Simulation summary

[ωB97M-V/SMD//B3LYP-D4 with no outer waters] WO(O₂)₂(OH)(H₂O)⁻ (aq), distorted pentagonal bipyramidal, singlet, ligand bound by 4 O; ligand, in any protonation state: peroxide: intrinsic atomic orbital charge on W = 2.06 e, mean intrinsic atomic orbital charge per O2 ligand = -0.99 e, intrinsic atomic orbital charge on the hydroxide ligand = -0.48 e, intrinsic atomic orbital charge on the water ligand = 0.10 e, intrinsic atomic orbital charge on the oxo ligand = -0.69 e, intrinsic atomic orbital charge on the most positive H = 0.426 e
[ωB97M-V/SMD//B3LYP-D4 with no outer waters] WO₂(C₄H₄O₆)(OH)⁻ (aq), distorted octahedral, singlet, ligand bound by 1 alcohol O and 2 carboxyl O, protonated at alcohol O and carboxyl O; ligand, in any protonation state: L-tartrate: intrinsic atomic orbital charge on W = 2.04 e, intrinsic atomic orbital charge on the L-tartrate ligand = -1.12 e, intrinsic atomic orbital charge on the hydroxide ligand = -0.42 e, mean intrinsic atomic orbital charge per oxo ligand = -0.75 e, intrinsic atomic orbital charge on the most positive H = 0.436 e
[ωB97M-V/SMD//B3LYP-D4 with no outer waters] WO(OH)₄(H₂O)⁻ (aq), spin doublet, distorted octahedral coordination: intrinsic atomic orbital charge on W = 1.89 e, mean intrinsic atomic orbital charge per hydroxide ligand = -0.54 e, intrinsic atomic orbital charge on the water ligand = 0.06 e, intrinsic atomic orbital charge on the oxo ligand = -0.78 e, intrinsic atomic orbital charge on the most positive H = 0.415 e, spin population on W = 0.96
[ωB97M-V/SMD//B3LYP-D4 with no outer waters] aqueous [WO2(O2)(OH)]⁻, roughly trigonal bipyramidal, singlet, ligand bound by 2 O; ligand, in any protonation state: peroxide: intrinsic atomic orbital charge on W = 2.09 e, intrinsic atomic orbital charge on the O2 ligand = -1.04 e, mean intrinsic atomic orbital charge per oxo ligand = -0.81 e, intrinsic atomic orbital charge on the hydroxide ligand = -0.43 e, intrinsic atomic orbital charge on the most positive H = 0.417 e
[ωB97M-V/SMD//B3LYP-D4 with no outer waters] [WOF(OH)₂(H₂O)₂] (solvent: water), spin doublet, distorted octahedral coordination: intrinsic atomic orbital charge on W = 1.94 e, intrinsic atomic orbital charge on the F ligand = -0.63 e, mean intrinsic atomic orbital charge per water ligand = 0.17 e, mean intrinsic atomic orbital charge per hydroxide ligand = -0.47 e, intrinsic atomic orbital charge on the oxo ligand = -0.70 e, intrinsic atomic orbital charge on the most positive H = 0.447 e
[ωB97M-V/SMD//B3LYP-D4 with no outer waters] [WF₆(H₂O)] (solvent: water), capped trigonal prismatic, singlet: intrinsic atomic orbital charge on W = 2.54 e, mean intrinsic atomic orbital charge per F ligand = -0.47 e, intrinsic atomic orbital charge on the water ligand = 0.24 e, intrinsic atomic orbital charge on the most positive H = 0.456 e
[ωB97M-V/SMD//B3LYP-D4 with no outer waters] [WO₃(C₆H₄O₂)(H₂O)]2- in aqueous media, distorted octahedral, singlet, ligand bound by 2 phenolic O; ligand, in any protonation state: catecholate: intrinsic atomic orbital charge on W = 1.97 e, intrinsic atomic orbital charge on the catecholate ligand = -1.32 e, mean intrinsic atomic orbital charge per oxo ligand = -0.91 e, intrinsic atomic orbital charge on the water ligand = 0.08 e, intrinsic atomic orbital charge on the most positive H = 0.418 e
[ωB97M-V/SMD//B3LYP-D4 with no outer waters] [WO(OH)₃(H₂O)₂] (solvent: water), spin doublet, distorted octahedral coordination: intrinsic atomic orbital charge on W = 1.91 e, intrinsic atomic orbital charge on the oxo ligand = -0.72 e, mean intrinsic atomic orbital charge per hydroxide ligand = -0.50 e, mean intrinsic atomic orbital charge per water ligand = 0.16 e, intrinsic atomic orbital charge on the most positive H = 0.447 e, spin population on W = 0.96
[ωB97M-V/SMD//B3LYP-D4 with no outer waters] [WO(H₂PO₄)₂(OH)₂(H₂O)] (solvent: water), distorted octahedral, singlet, ligand bound by 2 phosphoryl O, protonated at phosphoryl O ×4; ligand, in any protonation state: phosphate: intrinsic atomic orbital charge on W = 2.15 e, mean intrinsic atomic orbital charge per H2PO4 ligand = -0.56 e, intrinsic atomic orbital charge on the water ligand = 0.15 e, mean intrinsic atomic orbital charge per hydroxide ligand = -0.31 e, intrinsic atomic orbital charge on the oxo ligand = -0.55 e, intrinsic atomic orbital charge on the most positive H = 0.448 e